Calculated properties

PbCGe2Si6 (Cm) by r2SCAN meta-GGA -> cell volume per atom 19.6 Å³ per atom
Ge2TeSSe2 (P21) by EV93 -> calculated Eg 1.06 eV
YSc6GaN8 (Pmm2), neutral N self-interstitial (N_i), vs. pure elements, 32 atoms/cell by optPBE-vdW (remark: doubtful: it includes the strain energy of another functional's geometry) -> E_f 2.15 eV
Mn4Ir7Ge6 (Im-3m), Ag-for-Ir substitution (Ag_Ir) (6-fold site), substituted fraction x = 1/14 by HSE06 hybrid DFT (remark: not the ground state) -> DOS within ~0.4 eV of EF 0.237 states/eV per atom, electron spin polarization in an energy window around EF 30.75 %, cell spin magnetic moment 39.6 μB, highest spin moment of any atom 4.502 μB
CaCr2Se4 (P2/m), S-for-Se substitution (S_Se) (4-fold site), substituted fraction x = 1/16 by PBEsol+DMFT -> maximum long-time d-shell magnetic moment in the paramagnetic phase 3.299 μB, largest unscreened (instantaneous) d-shell local moment 3.499 μB
SrCaAl4O8 (Imm2) by r2SCAN meta-GGA -> cell parameter a 7.990 Å, length of lattice vector b 8.927 Å, cell parameter along the c axis 4.985 Å
WSTe (P-6m2), As substituting for Te, 1 in 8 by r2SCAN+D3(BJ) -> cell parameter a 3.292 Å, cell parameter along the c axis 13.38 Å, mean dopant–neighbour distance over the 3 closest atoms 2.551 Å, relative variation of the volume per atom -2.027 %
Ta4V2C3 (P3m1), neutral C-site vacancy (v_C) (site 2 of 3), 36-site supercell by r2SCAN+SOC -> DOS within ~0.4 eV of EF 0.494 states/eV per atom
YRh2PdGa4 (R-3m), (11-20) surface plane, slab thickness = 6.3 Å by r2SCAN meta-GGA -> DOS within ~0.2 eV of EF 0.527 states/eV per atom
BaIrNiSi2 (I-4m2), Pt-for-Ni substitution (Pt_Ni), substituted fraction x = 1/5 by HISS -> DOS within ~0.4 eV of EF 0.348 states/eV per atom
HfZrCl4Br4 (P2) by r2SCAN+D3(BJ) -> formation energy -1.99 eV atom⁻¹
RuIrCu (P4/nmm), (110) surface plane, slab thickness = 7.6 Å by r2SCAN+D3(BJ)-ATM -> surface energy σ 3.07 J m-2
Co2NiAl5 (R-3m) by EAM (force field) -> arithmetic mean of the Voigt and Reuss shear moduli 34.55 GPa, modulus of elasticity (Hill average) 89.93 GPa, stiffness matrix element C11 139.8 GPa, stiffness matrix element C12 62.79 GPa, stiffness matrix element C13 48.38 GPa, stiffness matrix element C33 96.59 GPa
SrYGa4 (I-4m2), (100) surface, 8.4 Å film by DFT (PBEsol) -> DOS within ~0.2 eV of EF 0.585 states/eV per atom
titanium disilicide (P3212), Ag-for-Ti substitution (Ag_Ti), substituted fraction x = 1/9 by HSE03 -> DOS within ~0.4 eV of EF 0.303 states/eV per atom
La5Pd5Zn2 (C2/m), neutral La-site vacancy (V_La) (10-fold site), vs. pure elements, 36 atoms/cell by r2SCAN+SOC (remark: doubtful: it includes the strain energy of another functional's geometry) -> E_f 2.50 eV